First-principles data

| crystal | space group | theory | shear elastic modulus [GPa] | modulus of elasticity in tension [GPa] | Poisson's ratio | crystal density [g/cm3] | bulk modulus [GPa] | universal anisotropy factor AU |
|---|---|---|---|---|---|---|---|---|
| Sr2RhIr2 | Immm | r2SCAN meta-GGA | 42.0 | 110 | 0.32 | 9.72 | 91.9 | 1.4 |